- ordered Sr₁.₅Ca₀.₅PbTiO₆ (space group P4̄, tetragonal): MACE-MPA-0 (machine-learned potential) (remark: doubtful: the cell and its end members may not have kept one structure) enthalpy of mixing ΔH_mix from the I4/m end members Sr₂PbTiO₆ and Ca₂PbTiO₆ 1.313 meV/atom